r²SCAN on HSE06 geometries gives Ge on Al's site next to interstitial N in wurtzite AlN (space group P63mc) (charge -1, spin 1/2, about Cs symmetry, nucleus: Ge with 4 N at 1.79 to 2.03 Å, part of the defect and with the most spin) (remark: this charge is never the stable one; the isotropic part lacks core polarization) an a_iso(⁷³Ge) of -393 MHz and a uniaxial part (A∥ − A_iso)/2 of the Ge-73 hyperfine tensor of -13.9 MHz.
LAK ΔSCF on r²SCAN geometries predicts that a metal with a share of the trapped electrons at interstitial H (charge -1; with two electrons trapped on metals) in amorphous In-Ga oxide (In:Ga = 1:1) (remark: not checked against measurements; a learned potential made the glass; without the cell's charged background, about 0.2 eV higher per unit of positive charge; some sites may ionize in a larger cell; most sites include a lasting rearrangement of the glass; most sites are probably less stable than at charge +1) has an avg. ΔBE(Ga 2p) (11 Ga sites, vs. mean Ga BE of the defect-free film) of -0.65 eV, a lowest Ga 2p binding energy shift among 11 Ga sites with respect to the Ga average in the defect-free film of -1.29 eV and a Ga 2p core-level binding energy shift relative to the Ga average in the defect-free film (maximum over 11 sites where the atom is Ga) of -0.23 eV.
r²SCAN+rVV10 gives a Cr monomer on bare NiAl(110) a nearest-neighbour distance to Ni at the saddle point for the most facile hop of 2.37 Å, a perpendicular height at the transition state for the most favourable hop, referenced to the clean surface's highest atom of 1.98 Å, a q_Bader at the saddle point of the easiest hop of 0.40 e and a size of the adatom's Hirshfeld spin moment at the activated state of the easiest hop of 4.57 μ_B.
r²SCAN-D4/SMD//B3LYP-D4 with no outer waters gives the aqueous conversion of [Y(C6H4O7)(H2O)5]⁻ (dodecahedral, singlet, ligand bound by 1 alcohol O and 2 carboxyl O) to [Y(C6H5O7)(OH)(H2O)3]⁻ (capped trigonal prismatic, singlet, ligand bound by 1 alcohol OH and 2 carboxyl O, protonated at coordinated alcohol O) (balanced by liquid water; ligand, in any protonation state: citrate) (remark: not checked against measurements) a standard ΔG at 25 °C of -2.6 kJ mol⁻¹.
r²SCAN ΔSCF on r²SCAN+rVV10 geometries gives an Al atom (bonded to 3 H and N, and to O of the surface) of intact adsorbed AlH3(NEtMe2) on hydroxylated (0001) surface of α-Al2O3 with a bridging OH density of 15.3 nm⁻² (adsorption density 0.73 nm⁻²) (remark: its lab check passed, but had no case like this) an Al 2p3/2 binding energy shift relative to the substrate peak of -0.16 eV, an initial-state contribution to the substrate-referenced aluminum 2p3/2 binding-energy shift of -0.01 eV and a final-state (screening) contribution to the Al 2p3/2 binding energy shift from the substrate line of -0.15 eV.
PBEsol ΔSCF on HSE06 geometries predicts that an N atom (bonded to 4 Si at 1.84 to 2.01 Å; 4.4 Å from the defect's centre; 5.3 Å into the amorphous Si3N4 from the other interface) at an N vacancy (charge +1; 6.2 Å into the amorphous Si3N4 from the interface) in a stack of SiO2 with an underlying Si3N4 layer (remark: atoms' shifts narrowly missed their lab check; one small model of the interface) has a core-level shift (CLS) of N 1s from its mean binding energy inside the pristine (defect-free) amorphous Si3N4 of 1.82 eV, a N 1s ΔBE (initial-state part, ref. mean BE inside a-Si3N4 without the defect) of 2.20 eV and a final-state shift ΔE_FS(N 1s) vs. the mean line inside a-Si3N4 without the defect of -0.38 eV.
PBEsol on HSE06 geometries predicts that S replacing N adjacent to Li replacing Ga (S_N–Li_Ga) in GaN (charge +1, spin 1, about Cs symmetry, nucleus: Li with 3 N at 1.88 to 2.13 Å, 1 S at 2.29 Å and 1 Ga at 2.69 Å, part of the defect, 2.12 Å from the atom with the most spin) has an e²qQ/h for ⁷Li of 0.26 MHz and a site spin magnetisation (Voronoi-cell integration) of 0.042 electrons.
PBEsol gives the band of the antisymmetric deformation of CH3 bonded to three Mo (the higher in wavenumber of 2 such; one mode per cell) at the reacting site before the step Me* → CH2* + H* (earlier: Me is adsorbed alone) on clean Mo(110) (1.1 nm² surface cell) (remark: such values missed their lab check in r2SCAN+rVV10) a ν̃_harm of 1251 cm^-1.